Computed values

| Formula | System | Theory | Remark | Result |
|---|---|---|---|---|
| freestanding (001)-oriented tetragonal ZrO2 (P42/nmc) thin film with a thickness of 3 cation layers | orientation given in the axes of a 3.6 × 3.6 × 5.2 Å cell, both faces clean | r2SCAN+rVV10 | not checked against measurements | average surface M–O_2c bond length 2.02 Å; average net atomic charge (Bader) of surface oxygen with 2 cation neighbors -1.27 e; average surface M–O_4c bond length 2.26 Å; average net atomic charge (Bader) of surface oxygen with 4 cation neighbors -1.34 e |
| free-standing (001) slab of polar orthorhombic (Pca21) Hf0.5Zr0.5O2 with 6 cation layers | polar axis c, Hf and Zr in alternate planes, at +3% biaxial strain, with 1 × (OH⁻ added on the positive face and H⁺ added on the negative face) per 28 Å² cell | r2SCAN+rVV10 | not checked against measurements | mean bond length of oxygen with 2 cation neighbours on the negatively polarised face 2.01 Å; average net Bader charge of O with 2 cation neighbors at the P− surface -1.23 e; mean bond length of oxygen with 3 cation neighbours on the negatively polarised face 2.20 Å; average net Bader charge of O with 3 cation neighbors at the P− surface -1.35 e; mean bond length of oxygen with 4 cation neighbours on the negatively polarised face 2.20 Å; average net Bader charge of O with 4 cation neighbors at the P− surface -1.33 e |
| anatase TiO2 (110) (bulk I41/amd, free-standing slab, 18 cation layers) | clean slab | r2SCAN+rVV10 | not checked against measurements | average surface M–O_2c bond length 1.85 Å; average net atomic charge (Bader) of surface oxygen with 2 cation neighbors -1.08 e; average surface M–O_3c bond length 1.95 Å; average net atomic charge (Bader) of surface oxygen with 3 cation neighbors -1.17 e |
| free-standing HfO2 slab (parent phase: antipolar orthorhombic Pbca, orientation: (211), cation layers: 5) | orientation given in the axes of a 10.0 × 5.2 × 5.0 Å cell, both faces clean | r2SCAN+rVV10 | not checked against measurements | average surface M–O_2c bond length 1.98 Å; average net atomic charge (Bader) of surface oxygen with 2 cation neighbors -1.26 e; average surface M–O_3c bond length 2.15 Å; average net atomic charge (Bader) of surface oxygen with 3 cation neighbors -1.34 e; average surface M–O_4c bond length 2.17 Å; average net atomic charge (Bader) of surface oxygen with 4 cation neighbors -1.34 e |